Computed values

* elementary step CH3N(CH)CH3* → N(CH3)2* + CH* over Al/Cu-terminated CuAl2(101) (θ phase): optB88-vdW//rev-vdW-DF2 (remark: not checked against measurements) reaction energy for separately adsorbed reactants and products -0.61 eV
* loss of one H atom from adsorbed HCOOH to the Ir(111) surface, leaving HCOO* and H*, at a CO precoverage of 3.9 per nm², slab area 1.03 × 10⁻¹⁴ cm² per cell: harmonic transition-state theory on rev-vdW-DF2 (remark: this method missed its lab check on clean surfaces' barriers; any barrier to entering the layer is left out) log10(sr) at 300 °C, with sr the reactive sticking coefficient without blocking by the layer -1.2
* Sn diffusion along the coincidence interface of Ru(0001) with Ti-terminated TiN(111), matched at 16:13 surface cells, rotated by 13.9°, TiN strained by 0.3% and 0.3%: DFT-r2SCAN (remark: this method missed its lab check; an idealized interface) Em of the substitutional Sn–Ru vacancy pair along [2-1-10] 2.43 eV, Em of the substitutional Sn–Ru vacancy pair along [01-10] 2.43 eV
* reduction half-reaction [WOCl2(OH)(H2O)2] + H⁺ + e⁻ ⇌ [WCl2(OH)2(H2O)2] in aqueous solution: ωB97M-V/C-PCM//B3LYP-D4 with no outer waters (remark: the same calculation in ωB97M-V/SMD missed its lab check) standard reduction potential E° versus the standard hydrogen electrode -0.42 V
* SiCl3OH adsorbed on the O-precovered (12.9 nm⁻²), Si-terminated (112) surface of tetragonal WSi2, slab area 1.24 × 10⁻¹⁴ cm² per cell: r2SCAN+rVV10//rev-vdW-DF2 (remark: the same calculation in rev-vdW-DF2 missed its lab check on clean surfaces; the surface itself rearranges; it may split as it lands; may include a further rebuilding of the surface; it binds differently on the clean surface) E_ads − E_ads(clean surface), positive if weaker -0.56 eV
* α-Ge, boron-sulfur pair (B(Ge)–S(Ge)), at the measured lattice, charge 0, spin 1/2, about Cs symmetry, nucleus: Ge with 4 Ge at 2.44 to 2.45 Å, 6.1 Å from the atom with the most spin: r2SCAN on HSE06 geometries net spin within the atom's Voronoi cell 0.026 electrons
* amorphous In-Ga-Zn oxide (In:Ga:Zn = 3:1:1), O atom (bonded to 2 In and 2 Zn; 3.19 Å from the defect) at interstitial H (charge -1; as H on metal; nearest metals Zn at 1.6 Å, Ga at 1.8 Å, In at 3.1 Å, In at 3.3 Å and In at 3.3 Å): DFT-r2SCAN (remark: such values missed their lab check; a learned potential made the glass; usually not the lowest form at this charge; the sign means little, as η is near 1) ¹⁷O quadrupole coupling C_Q (eQV_zz/h) 3.10 MHz, EFG asymmetry parameter η 0.98
* bare non-crystalline Al2O3, C atom (bonded to 3 H and In; one of 2 alike) of intact adsorbed InMe3, adsorbed at an areal density of 0.90/nm²: r2SCAN+rVV10 (remark: one small patch, and a learned potential made the glass; partly dissociated, with a bond stretched by over 18%; at best metastable, as a reacted form is lower) C–H bond length 1.09 Å, C–In bond length 2.13 Å, vertical position with respect to the top non-H surface atom prior to adsorption 1.8 Å
* polar orthorhombic (Pca21) HfO2 with Sc on 6.25% of the cation sites and compensating vacancies on 1.56% of the O sites, clamped to the polar phase's (111) plane at 0% biaxial strain, in its own lowest orientation, one quasi-random Hf30Sc2O63 cell: DFT-r2SCAN (remark: not checked against measurements) pseudocubic short-axis length 5.037 Å, pseudocubic lattice parameter bpc, with apc ≤ bpc ≤ cpc 5.068 Å, longest pseudocubic lattice parameter 5.237 Å
* HfO2/SiO2 gate stack on Si0.5Ge0.5(001) biaxially strained to Si, Si atom (bonded to 1 F at 1.60 Å, 1 O at 1.65 Å, 1 Si at 2.32 Å and 1 Ge at 2.33 Å; bonded to the added F; 0.8 Å into the Si0.5Ge0.5 from the Si0.5Ge0.5/SiO2 interface at the channel's upper face) at a Si dangling bond (backed by one Ge, one O and one Si) with added F (charge 0; 0.2 Å into the Si0.5Ge0.5 from the Si0.5Ge0.5/SiO2 interface at the channel's upper face) in a stack: r2SCAN ΔSCF on HSE06 geometries (remark: atoms' shifts narrowly missed their lab check; one small model of the interface; the alloy is an ordered stand-in; the frozen core made Si's shifts 12% too large in test molecules) EB(Si 2p) − ⟨EB⟩(Si 2p inside defect-free Si0.5Ge0.5) 1.91 eV
* amorphous In-Ga-Zn oxide (In:Ga:Zn = 3:2:1), In atom (bonded to 6 O; 3.83 Å from the defect) at interstitial H (charge -1; as H on metal; nearest metals Ga at 1.5 Å, In at 2.3 Å, Ga at 3.4 Å, Ga at 3.7 Å and Zn at 3.8 Å): HSE06 on r2SCAN geometries (remark: such values missed their lab check, which had only other elements; a learned potential made the glass; usually not the lowest form at this charge; includes a lasting rearrangement of the glass) ¹¹⁵In C_Q 417 MHz
* amorphous In-Zn oxide (In:Zn = 1:1), O atom (bonded to 1 In and 2 Zn; 2.96 Å from the defect) at an O vacancy (charge +2; the missing O was bonded to 4 In; nearest metals In at 2.6 Å, In at 2.7 Å, In at 2.7 Å, In at 2.8 Å and Zn at 3.4 Å): HSE06 on r2SCAN geometries (remark: such values missed their lab check; a learned potential made the glass; includes a lasting rearrangement of the glass; the sign means little, as η is near 1) ¹⁷O quadrupole coupling C_Q (eQV_zz/h) -3.54 MHz
* cubic SiC in F-43m, under equibiaxial tensile strain in the (111) plane, relaxed along the normal: DFT-PBEsol true stress averaged over the two in-plane directions at ε_biax = 24% 45.7 GPa, true stress averaged over the two in-plane directions at ε_biax = 26% 44.8 GPa
* Ga dangling bond with N_3 back-bonding and an added S, near the Si3N4/GaN interface on the polar faces, 0.6 Å from the Si3N4/Ga-face GaN(0001) interface (interface 1), on the GaN side: TASK (remark: one site in one model; one charge is only metastable; the glass itself may hold the carrier; a lower structure may be missing; the passivant also bonds to other atoms; its rebonding leaves an atom further out short of a bond; the same calculation in HSE06 missed its lab check) +3/+2 trap level above the GaN valence band edge -0.48 eV
* SiH3CH3* → SiH2CH3* + H* on CoSi2(111), Si-terminated, 5.4 CH3 nm⁻² precoverage, slab area 1.12 × 10⁻¹⁴ cm² per cell: rev-vdW-DF2 (remark: the surface itself rearranges; DFT didn't follow the whole path) Si-H bond length in the transition state (breaking bond) 1.54 Å, transition-state imaginary-mode wavenumber with immobile slab atoms, sign dropped 17 cm^-1, net atomic Bader charges summed over the adsorbate in the transition state 0.00 e, ZPVE correction to the forward barrier height -0.02 eV
* a 3-atom Fe cluster on monolayer h-BN, lowest form found, unreacted with the surface: DFT-PBEsol (remark: the same calculation in r2SCAN+rVV10 missed its lab check) cluster binding energy per atom vs. separated adatoms on the surface (positive = bound) 1.95 eV, binding energy of one atom to the rest of the adsorbed cluster, relative to an isolated adatom (positive if bound) 3.22 eV, E/atom above the bulk metal 3.14 eV, energy released per atom on forming the adsorbed cluster from free gas-phase atoms (positive if exothermic) 2.52 eV